Computed values

r²SCAN gives the (1 1 0) surface plane of orthorhombic Re2AlB2 in Cmmm, no. 65 (11.7 Å thick film) a workfunction of 4.8 eV.
revPBE gives the (1 0 0) surface plane of monoclinic YSc4N5 in C2/m, no. 12 (14.1 Å thick film) (remark: doubtful: it includes the strain energy of another functional's geometry) a specific surface energy of 2.8 J/m^2.
Stillinger-Weber (force field) gives trigonal Cd2HgS2Te in P3m1, no. 156 a modulus of rigidity (Hill average) of 25.44 GPa, a modulus of elasticity (Hill average) of 66.07 GPa, a C11 of 88.35 GPa, a C12 of 37.34 GPa, a C13 of 35.79 GPa and a C33 of 97.72 GPa.
PBE predicts that a (111) film of Al (about 12 Å thick, with Sn for the outermost Al) has a workfunction of 3.9 eV.